Computed values

| Formula | Space group | Case | Functional | Remark | Result |
|---|---|---|---|---|---|
| Mo3S2Se8W2 | - | two-dimensional (2D) nanosheet | DFT-r2SCAN | - | electron affinity (EA) 3.99 eV |
| Nb5PSi2 | No. 69 | Sb_P, 1 in 4 | rev-vdW-DF2 | - | electronic density of states near the Fermi level (within about 0.4 eV) 0.530 states/eV per atom |
| Ga2HgSe2 | No. 12 | - | DFT-HSE06 | doubtful: it includes the strain energy of another functional's geometry | enthalpy of formation -0.52 eV atom⁻¹ |
| rock salt AsYb | - | Ti_Yb, 1 in 16 | SOGGA | - | electronic density of states near the Fermi level (within about 0.4 eV) 0.199 states/eV per atom |
| As2LaMg2 | - | slab cut parallel to the (10-11) plane, about 10 Å thick (on the ordered crystal's own axes), with Sb for the outermost As | DFT-PBEsol | - | vacuum work function 4.52 eV |
| Ba2CaO6Ru | No. 225 | Ta_Ca, 1 in 4 | PBEsol+DMFT | not the ground state | maximum dynamically screened moment of a d shell in the paramagnetic state 2.104 Bohr magnetons; largest instantaneous d-shell magnetic moment 2.492 Bohr magnetons |
| CaScSe2 | P4/nmm | neutral Sc-on-Se antisite (next to 1 Ca and 5 Sc), 32-atom cell | DFT-r2SCAN | - | average outward relaxation of the first-neighbor shell around the defect 0.035 Å; maximum atomic displacement in the host lattice 0.752 Å |
| (110)-oriented GeLaPd2Sb surface | No. 129 | 8.9 Å film | HSE12 | - | vacuum work function 4.20 eV |
| TiCoNi2Al4 | P4/mmm | Nb substituting for Ti, 1 in 4 | optB88-vdW | - | electronic density of states near the Fermi level (within about 0.4 eV) 0.569 states/eV per atom |
| Cu5Ge | C2/m | (100) surface, 15.3 Å film | DFT-HSE06 | - | vacuum work function 4.03 eV |
| Co3Ru3Ta2 | No. 99 | Ru_Co× (next to 4 Co, 4 Ru and 4 Ta), 32-atom cell, from the pure elements | AM05 | doubtful: it includes the strain energy of another functional's geometry | E_f 0.06 eV |
| (10-10)-oriented CdS2SeZn2 surface | No. 186 | 6.8 Å film | DFT-PBEsol | - | specific surface energy 0.36 J m-2 |
| (11-20)-oriented La2MgO6Sn surface | No. 148 | 5.7 Å film | optB88-vdW | - | calculated min. direct gap 2.988 eV |
| LaPdSi | No. 198 | Ba_La, 12.5% Ba | optB88-vdW | - | electronic density of states near the Fermi level (within about 0.4 eV) 0.568 states/eV per atom |
| (0001)-oriented Cr3Fe surface | No. 166 | 4.0 Å film | MACE-MPA-0 (machine-learned potential) | - | specific surface energy 3.02 J m-2 |
| TaV5W4 | No. 123 | - | DFT-HSE06 | doubtful: it includes the strain energy of another functional's geometry | enthalpy of formation -0.07 eV atom⁻¹ |
| AlPdPt2Ti3Zn2 | No. 38 | Mn_Ti (site 1 of 2), 16.7% Mn | DFT-r2SCAN | - | spin polarization P close to the Fermi level 3.10 %; net spin magnetic moment per cell 1.926 Bohr magnetons; maximum spin magnetic moment on a single atom 4.094 Bohr magnetons |
| (11-20)-oriented ORa surface | No. 194 | 3.9 Å film | DFT-HSE06 | - | specific surface energy 0.23 J m-2 |
| Na3NbSe4 | I-43m | - | DFT-r2SCAN | - | atomic volume 25.9 Å³/atom |
| CoF3Fr | No. 194 | - | r2SCAN+rVV10 | - | maximum spin magnetic moment on a single atom 2.669 Bohr magnetons |
| FeNi4 | No. 166 | Au_Ni (next to 3 Fe and 9 Ni), 1 in 28 | DFT-r2SCAN | - | a-axis lattice constant 2.493 Å; length of lattice vector c 30.65 Å; average distance from the dopant site to its 12 nearest neighbors 2.567 Å; ΔV_atom/V_atom 2.046 % |
| (101)-oriented Mo4NbW5 surface | No. 123 | 12.4 Å film | DFT-HSE06 | - | calculated E_gap 0.00 eV |
| Sr2Au2Bi | - | (110) film, about 14 Å thick (on the ordered crystal's own axes), with Ca for the outermost Sr | DFT-PBEsol | - | calculated E_gap 0.00 eV |
| Co7Hf4Si6 | No. 229 | Al_Co (6-fold site), 1 in 14 | DFT-r2SCAN | - | electronic density of states near the Fermi level (within about 0.4 eV) 0.563 states/eV per atom |
| AuCu4Sc5 | No. 123 | - | r2SCAN+D3(BJ) | - | electronic density of states near the Fermi level (within about 0.2 eV) 0.657 states/eV per atom |
| (100)-oriented AlAsInP surface | No. 31 | 6.1 Å film | PET-OMat-S (machine-learned potential) | - | specific surface energy 0.68 J m-2 |
| O4ScTa | No. 65 | - | DFT-PBEsol | doubtful | electron effective mass 0.82 m₀ |
| Y2PTe | R-3m | As substituting for P, 25% As | DFT-r2SCAN | - | a-axis lattice constant 4.145 Å; length of lattice vector c 21.15 Å; average distance from the dopant site to its 6 nearest neighbors 2.856 Å; ΔV_atom/V_atom 1.029 % |
| (101)-oriented ordered Ba2As0.5P0.5 surface | No. 123 | 17.6 Å film | DFT-r2SCAN | - | mean nearest-neighbour (NN) spacing 3.308 Å; film thickness measured between the outermost atomic centers 15.78 Å; smallest interatomic separation 3.270 Å |
| (100)-oriented MoNi2Si2 surface | No. 127 | 10.1 Å film | DFT (LDA) | - | electronic density of states near the Fermi level (within about 0.2 eV) 0.636 states/eV per atom |
| NaRuPb2O6 | P21/c | - | DFT (LDA) | doubtful: it includes the strain energy of another functional's geometry | enthalpy of formation -1.48 eV atom⁻¹ |
| CsNa2S4Ta | No. 121 | - | PET-MAD-S 1.6+D3(BJ) (machine-learned potential) | - | atomic volume 28.8 Å³/atom |